Calculated properties

DFT (r2SCAN) gives a Zn atom (bonded to 4 O; 3.86 Å from the defect) at an O vacancy (charge 0; the missing O was bonded to 3 In; nearest metals In at 1.3 Å, In at 1.7 Å, In at 3.4 Å, Zn at 3.5 Å and In at 3.5 Å) in amorphous In-Zn-O with In:Zn = 2:1 (remark: not checked against measurements; a learned potential made the glass; the structure isn't a minimum in HSE06; it may ionize in a larger cell; includes a lasting rearrangement of the glass; with the core hole its sign may differ) an initial-state ΔBE(Zn 1s) vs. the Zn mean in the defect-free film of 0.29 eV and a change in the atom's initial-state Zn 1s binding energy on introducing the defect of 0.02 eV.
DFT (r2SCAN) predicts that a Zn atom (bonded to 4 O; 3.34 Å from the defect) at an O vacancy holding one H (charge +1; as H on metal; the missing O was bonded to 2 Ga and 1 Zn; nearest metals Ga at 1.7 Å, Zn at 2.0 Å, Ga at 2.9 Å, Zn at 3.1 Å and Ga at 3.4 Å) in amorphous Ga-Zn-O with Ga:Zn = 1:5 (remark: not checked against measurements; a learned potential made the glass; without the cell's charged background, about 0.2 eV higher per unit of positive charge; with the core hole its sign may differ) has an initial-state ΔBE(Zn 1s) vs. the Zn mean in the defect-free film of 0.18 eV and a change in the atom's initial-state Zn 1s binding energy on introducing the defect of 0.05 eV.
DFT (r2SCAN) gives a Zn atom (bonded to 4 O; 3.58 Å from the defect) at interstitial H (charge -1; as a hydroxyl; nearest metals Zn at 2.6 Å, Ga at 2.6 Å, Zn at 2.7 Å, Zn at 2.8 Å and Ga at 2.9 Å) in amorphous Ga-Zn-O with Ga:Zn = 1:1 (remark: not checked against measurements; a learned potential made the glass; metals trap two of the electrons; without the cell's charged background, about 0.2 eV higher per unit of positive charge; with the core hole its sign may differ) an initial-state ΔBE(Zn 1s) vs. the Zn mean in the defect-free film of 0.05 eV and a change in the atom's initial-state Zn 1s binding energy on introducing the defect of -0.04 eV.
DFT (r2SCAN) gives a Zn atom (bonded to 3 O; to 4 O without the defect; 2.30 Å from the defect) at interstitial H (charge -1; as a hydroxyl; nearest metals Zn at 2.3 Å, Zn at 2.6 Å, In at 2.7 Å, In at 2.7 Å and In at 3.0 Å) in amorphous In-Zn-O with In:Zn = 5:1 (remark: not checked against measurements; a learned potential made the glass; it may ionize in a larger cell; metals trap two of the electrons, and in HSE06 such forms are almost never as stable as charge +1; includes a lasting rearrangement of the glass; without the cell's charged background, about 0.2 eV higher per unit of positive charge; with the core hole its sign may differ) an initial-state ΔBE(Zn 1s) vs. the Zn mean in the defect-free film of 0.70 eV and a change in the atom's initial-state Zn 1s binding energy on introducing the defect of 0.33 eV.
DFT (r2SCAN) predicts that a Zn atom (bonded to 4 O; 3.75 Å from the defect) at interstitial H (charge -1; as H on metal; nearest metals In at 1.8 Å, Zn at 1.8 Å, Zn at 2.8 Å, Zn at 2.9 Å and Zn at 3.0 Å) in amorphous In-Zn-O with In:Zn = 1:5 (remark: not checked against measurements; a learned potential made the glass; usually not the lowest form at this charge; without the cell's charged background, about 0.2 eV higher per unit of positive charge; with the core hole its sign may differ) has an initial-state ΔBE(Zn 1s) vs. the Zn mean in the defect-free film of -0.21 eV and a change in the atom's initial-state Zn 1s binding energy on introducing the defect of -0.10 eV.
DFT (r2SCAN) gives a Zn atom (bonded to 4 O; 2.42 Å from the defect) at interstitial H (charge -1; as a hydroxyl; nearest metals Zn at 2.4 Å, Ga at 2.4 Å, Ga at 2.6 Å, Ga at 2.8 Å and Zn at 3.1 Å) in a-InGaZnO (In:Ga:Zn = 1:3:6) (remark: not checked against measurements; a learned potential made the glass; metals trap two of the electrons, and in HSE06 such forms are almost never as stable as charge +1; without the cell's charged background, about 0.2 eV higher per unit of positive charge; with the core hole its sign may differ) an initial-state ΔBE(Zn 1s) vs. the Zn mean in the defect-free film of 0.25 eV and a change in the atom's initial-state Zn 1s binding energy on introducing the defect of -0.01 eV.
DFT (r2SCAN) gives a Zn atom (bonded to 5 O; to 4 O without the defect; 2.73 Å from the defect) at an O vacancy (charge +2; the missing O was bonded to 1 In and 3 Zn; nearest metals Zn at 2.3 Å, In at 2.3 Å, Zn at 2.6 Å, Zn at 2.7 Å and Zn at 2.7 Å) in amorphous In-Zn-O with In:Zn = 1:3 (remark: not checked against measurements; a learned potential made the glass; without the cell's charged background, about 0.2 eV higher per unit of positive charge; with the core hole its sign may differ) an initial-state ΔBE(Zn 1s) vs. the Zn mean in the defect-free film of 0.19 eV and a change in the atom's initial-state Zn 1s binding energy on introducing the defect of 0.43 eV.
DFT (r2SCAN) gives a Zn atom (bonded to 5 O; 3.92 Å from the defect) at an O vacancy holding one H (charge +1; as H on metal; the missing O was bonded to 1 In, 2 Ga and 1 Zn; nearest metals Ga at 1.9 Å, In at 2.4 Å, Zn at 2.5 Å, Ga at 2.6 Å and Ga at 3.5 Å) in a-InGaZnO (In:Ga:Zn = 3:2:1) (remark: not checked against measurements; a learned potential made the glass; without the cell's charged background, about 0.2 eV higher per unit of positive charge; with the core hole its sign may differ) an initial-state ΔBE(Zn 1s) vs. the Zn mean in the defect-free film of 0.00 eV and a change in the atom's initial-state Zn 1s binding energy on introducing the defect of 0.01 eV.